{"formula": "Ti2Si", "sg": "Immm, No. 71", "xc": "r2SCAN", "average volume per atom [Å3/atom]": 15.3}
{"formula": "Mg7Pt23Au4", "sg": "Cmmm, No. 65", "xc": "r2SCAN", "shear modulus G [GPa]": 67, "Young's modulus (Y) [GPa]": 180}
{"formula": "Nb2Si3Te(0 0 1) surface", "sg": "P4mm, No. 99", "xc": "r2SCAN", "E_surf [J/m2]": 0.74}
{"formula": "KSc6Zr2N9", "sg": "P-3m1", "xc": "r2SCAN", "magnetic moment per atom [μB per atom]": 0.00}
{"formula": "Ga2AlP3HCl", "sg": "C2/m, No. 12", "xc": "r2SCAN+rVV10", "bulk modulus B [GPa]": 37}
{"formula": "Ba3AgWO6F", "sg": "P2_1, No. 4", "xc": "HSE06", "calculated electronic band gap [eV]": 3.67}
{"formula": "Bi2MgTe4", "sg": "R-3m", "case": "(0001) surface", "xc": "r2SCAN+rVV10", "E_vac − E_VBM [eV]": 5.42}
{"formula": "Ca8Sn2Te9", "sg": "R-3m, No. 166", "xc": "r2SCAN", "average volume per atom [Å3/atom]": 33.7}